When a parallel bilayer of GaS sliding from AbbA BccB to AbbA CaaC stacking (at -2% biaxial strain, sites lettered from the bottom, anions in capitals) is calculated with optB86b-vdW (remark: the same calculation in r2SCAN+rVV10 missed its lab check), the shear domain-wall width w from the Frenkel-Kontorova (FK) model is 4.56 nm.
We ran optB86b-vdW on a bilayer of α-In2Se3-type In2S3 (fourfold side up) on α-In2Se3-type In2S3 (fourfold side down) sliding from AbBcA BaCcB to AbBcA CbAaC stacking (at +4% biaxial strain, sites lettered from the bottom, anions in capitals) (remark: the same calculation in r2SCAN+rVV10 missed its lab check) and found that its shear domain-wall width w from the Frenkel-Kontorova (FK) model is 2.70 nm.
We ran r²SCAN+rVV10 on WSSe bilayer on the AbA BcB-to-AbA CaC sliding path, upper layer Se-W-S and lower layer S-W-Se (bottom to top) (biaxial strain of +4%, stacking sequence read from the bottom up, capital letters denote anions) (remark: this method missed its lab check) and found that its shear domain-wall width w from the Frenkel-Kontorova (FK) model is 4.02 nm.
We ran r²SCAN+rVV10 on two parallel WSi2N4 layers sliding from AbBcBbA BcCaCcB to AbBcBbA CaAbAaC registry (biaxial strain of +4%, stacking sequence read from the bottom up, capital letters denote anions) (remark: this method missed its lab check) and found that its shear domain-wall width w from the Frenkel-Kontorova (FK) model is 6.23 nm.
We ran optB86b-vdW on a parallel bilayer of MoSi2N4 sliding from AbBcBbA BcCaCcB to AbBcBbA CaAbAaC stacking (at +4% biaxial strain, sites lettered from the bottom, anions in capitals) (remark: the same calculation in r2SCAN+rVV10 missed its lab check) and found that its shear domain-wall width w from the Frenkel-Kontorova (FK) model is 6.11 nm.
When parallel bilayer GaSe-type InS, AbbA BccB to AbbA CaaC sliding pathway (site letters run upward through the stack, cations lowercase and anions uppercase) is calculated with r²SCAN+rVV10 (remark: this method missed its lab check), the shear domain-wall width w from the Frenkel-Kontorova (FK) model is 3.45 nm.
We ran r²SCAN+rVV10 on a parallel GaSe bilayer along the AbbA BccB → AbbA CaaC sliding path (biaxial strain of +4%, stacking sequence read from the bottom up, capital letters denote anions) (remark: this method missed its lab check) and found that its shear domain-wall width w from the Frenkel-Kontorova (FK) model is 3.85 nm.
When the AbbA BccB → AbbA CaaC sliding transition in GaSe-type In2SSe bilayers with S faces at the interface (Se-In-In-S below, S-In-In-Se above) (site letters run upward through the stack, cations lowercase and anions uppercase) is calculated with optB86b-vdW (remark: the same calculation in r2SCAN+rVV10 missed its lab check; sensitive to the choice of valence shells), the shear domain-wall width w from the Frenkel-Kontorova (FK) model is 3.08 nm.
When a bilayer of ZrSSe (Se-Zr-S from the bottom) on ZrSSe (S-Zr-Se from the bottom) sliding from AbC AcB to AbC BaC stacking (site letters run upward through the stack, cations lowercase and anions uppercase) is calculated with LDA (remark: the same calculation in r2SCAN+rVV10 missed its lab check), the shear domain-wall width w from the Frenkel-Kontorova (FK) model is 4.13 nm.
We ran LDA on the AbbA BccB → AbbA CaaC sliding transition in GaSe-type In2SeTe bilayers with Te faces at the interface (Se-In-In-Te below, Te-In-In-Se above) (site letters run upward through the stack, cations lowercase and anions uppercase) (remark: the same calculation in r2SCAN+rVV10 missed its lab check) and found that its shear domain-wall width w from the Frenkel-Kontorova (FK) model is 3.12 nm.